Simulation summary

1. *OOH → *O₂ + *H over Pt(111): rev-vdW-DF2 (remark: not checked against measurements) reaction energy with each species adsorbed separately -0.03 eV
2. Si₅₂N₅₆H₁₆ supercell representing Si-rich amorphous SiN:H with 13 at% H, reaction Si-H + HBr → Si-Br + H2 of one molecule with one Si-H bond, at one 1.48 Å bond picked as typical, with the attacked Si bonded to 1 H and 3 N, and the leaving H to 1 Si: rev-vdW-DF2 on r2SCAN+rVV10 geometries (remark: the same calculation in r2SCAN+rVV10 missed its lab check on reaction energies; the glass is a bond-switching model; the molecule splits at another bond first) energy of reaction (referenced to the free gas and pristine glass, with the byproduct desorbed to the gas phase, negative when favorable) -0.77 eV
3. organosilicate glass (SiCOH) with CH3/Si = 1/3 (Si₃₀C₁₀O₅₅H₃₀ model), reaction Si-O + HBr → Si-Br + H-O of one molecule with one Si-O bond, at one 1.62 Å bond picked for a low transition state, with the attacked Si bonded to 4 O, and the leaving O to 2 Si at an angle of 122° to the bond: r2SCAN+rVV10 (remark: this method missed its lab check on reaction energies; the glass is a bond-switching model; the attacked bond doesn't fully break) energy change on reaction, starting from the free gas and the gas-free glass (negative when favoured) 0.31 eV
4. surface reaction CH₂NC* → CH₂* + CN* on C54 TiSi₂(131) (Si/Ti termination, a < b < c setting): rev-vdW-DF2 (remark: not checked against measurements) reaction energy with each species adsorbed separately -0.79 eV
5. borophosphosilicate glass with three B and two P to 14 Si (modelled as Si28B6P4O75), reaction Si-O + CH3OH → Si-OCH3 + H-O of one molecule with one Si-O bond, at one 1.66 Å bond picked for a low transition state, with the attacked Si bonded to 4 O, and the leaving O to 1 P and 1 Si at an angle of 123° to the bond: r2SCAN on r2SCAN+rVV10 geometries (remark: the same calculation in r2SCAN+rVV10 missed its lab check on reaction energies; the glass is a bond-switching model; other bonds change too; includes a lasting rearrangement of the glass) energy change on reaction, starting from the free gas and the gas-free glass (negative when favoured) -0.25 eV
6. the reaction H2O* → OH* + H* on Mo(321) precovered with 2.7 CH2CHCH2 per nm², 1.11 nm² cell: RPBE//rev-vdW-DF2 (remark: not checked against measurements; the layer rearranges into a higher form than its reference, and a lower one may exist) reaction energy with each species adsorbed separately -1.46 eV
7. reaction AlI* + H* → Al* + HI* on Al-terminated D023-ZrAl3(110): RPBE//rev-vdW-DF2 (remark: this method puts whole depositions too far uphill) reaction energy with each species adsorbed separately 1.45 eV
8. five-coordinate site of α-AlF₃(011̄2), ligand transfer F* + SiCl(CH3)3 → Cl* + SiF(CH3)3, which hands Cl to a top Al atom (originally bonded to 5 F), 1.92 nm² cell: r2SCAN+rVV10 (remark: not checked against measurements; the ligand ends on another atom) energy change of reaction, separated reactants to products after desorption -0.05 eV, E_des of the gaseous product 1.16 eV
9. the reaction CH3CH(CH2)CH3* → CH3C(CH2)CH3* + H* on Al/Cu-terminated η2-CuAl(001) (axes b < c < a): rev-vdW-DF2 (remark: not checked against measurements) reaction energy with each species adsorbed separately 0.27 eV
10. dissociation of adsorbed Hf(NH₂)F₄ into adsorbed Hf(NH₂)F₃ and F on the Hf/N-terminated HfN(100) surface: rev-vdW-DF2 (remark: this method puts whole depositions too far uphill) reaction energy with each species adsorbed separately 0.51 eV
11. Ti(0001) with 0.8 Br per nm² on its terrace, etch step *Ti + *Br → TiBr(g) (the Ti is an adatom, and takes Br from the terrace), 1.19 nm² cell: r2SCAN+rVV10 (remark: not checked against measurements; r2SCAN+rVV10's magnetism here may be an artefact) ΔE_rxn before desorption of the products -0.03 eV
12. reaction Si2H6* + Cl* → SiH3SiH2* + HCl* on Ru/Si-terminated CsCl-type RuSi(110) precovered with 7.2 Cl per nm², 0.97 nm² cell: r2SCAN+rVV10//rev-vdW-DF2 (remark: not checked against measurements; the surface itself rearranges; the layer rearranges into a higher form than its reference, and a lower one may exist; an adsorbed state may be short-lived; an adsorbate has partly split) reaction energy with each species adsorbed separately 0.51 eV